DFT results

Task: estimate the DFT (PBEsol) result for the (11-20) surface of Ti2N (P-31m) (10.2 Å film).
Answer: work function φ 3.21 eV

Task: estimate the r2SCAN meta-GGA result for a (010)-oriented surface of niobium tungsten ruthenium oxide Nb2WRuO8 (Cmmm) (10.3 Å thick film).
Answer: surface energy γ 1.23 J/m^2

Task: estimate the N12 result for neutral Ta on the Nb site (TaNb) (site 2 of 4) in intermetallic HfTaNb6 (Amm2) (calculated in a cell of 32 atoms).
Answer: density of electronic states g(E) within roughly 0.4 eV on either side of the Fermi level 1.429 states/eV per atom

Q: What does DFT (PBEsol) give for the (001) intermetallic Au5Cu6Zn surface (Immm) (17.7 Å thick film)?
A: The surface energy γ is 1.37 J/m^2.

Task: estimate the DFT (PBEsol) result for a neutral interstitial Li atom (Li_i) in yttrium scandium gallium nitride Y6ScGaN8 (P2/m) (relative to the pure elements, supercell of 32 atoms) (remark: doubtful: a reported test of magnetic order or of stability may not show what is said of it).
Answer: E_form 0.47 eV

Q: What does PET-OMat-S (machine-learned potential) give for intermetallic BaGa3 (P63/mmc)?
A: The elastic stiffness constant C11 is 50.40 GPa, the elastic stiffness constant C12 is 51.53 GPa, the elastic stiffness constant C13 is 12.84 GPa, the elastic stiffness constant C33 is 77.47 GPa and the elastic stiffness constant C44 is 10.96 GPa.

Task: estimate the N12 result for MgCd3Zn2O6 (Cm).
Answer: computed widest gap in the density of states around EF 0.693 eV and computed ε(lowest unoccupied) − ε(highest occupied) 0.693 eV

Q: What does HSE06 hybrid DFT give for Ag2SnS2Se (Cmc21)?
A: The computed band gap Eg is 1.14 eV.

Task: estimate the DFT-LDA result for the (11-20) intermetallic Cs2Rb2HgBi2 surface (R-3m) (9.5 Å thick film).
Answer: E_vac − E_VBM 2.91 eV

Q: What does DFT-LDA give for the platinum palladium indium germanide PtPd4InGe (P4/mmm)?
A: The density of electronic states g(E) within roughly 0.4 eV on either side of the Fermi level is 0.473 states/eV per atom.

Task: estimate the r2SCAN meta-GGA result for Ti-site Mo (MoTi) in Heusler SnCo2Ti (12.5% Mo doping).
Answer: density of electronic states g(E) within roughly 0.4 eV on either side of the Fermi level 0.213 states/eV per atom, spin polarization near EF 93.50 %, total spin moment per cell 18 Bohr magnetons and largest atomic spin magnetic moment 1.283 Bohr magnetons

Q: What does r2SCAN meta-GGA give for neutral Mo on the Al site (MoAl) (site 4 of 4) in intermetallic NbMoAg2Al4 (Pmm2) (calculated in a cell of 32 atoms)?
A: The density of electronic states g(E) within roughly 0.4 eV on either side of the Fermi level is 0.590 states/eV per atom.

Task: estimate the DFT (PBEsol) result for intermetallic Pd2AgAuZn (Cmcm).
Answer: density of electronic states g(E) within roughly 0.4 eV on either side of the Fermi level 0.272 states/eV per atom, Hill-averaged shear modulus GH 49.40 GPa, Hill Young's modulus EH 134.6 GPa, largest normal-mode wavenumber at the simulation cell's Brillouin-zone center 228.2 cm-1, ΔE_mix vs. I4/mmm Pd2Au2Zn and I4/mmm Pd2Ag2Zn -16.27 meV/atom and VRH Poisson's ratio 0.362

Q: What does r2SCAN+D3(BJ)-ATM give for Mg3In2SnO8 (Cm)?
A: The computed widest gap in the density of states around EF is 2.057 eV and the computed ε(lowest unoccupied) − ε(highest occupied) is 2.057 eV.

Q: What does r2SCAN+rVV10 give for the (001) NiSbTe surface (P213) (9.4 Å thick film)?
A: The surface energy γ is 0.65 J/m^2.

Task: estimate the r2SCAN+D3(BJ) result for a neutral Zr vacancy (VZr) (site 2 of 2) in Zr2Hf3S9Se (P3m1) (calculated in a cell of 45 atoms).
Answer: avg. 1NN radial relaxation around the defect (+ outward, − inward) -0.239 Å and largest displacement magnitude among host-lattice atoms 1.025 Å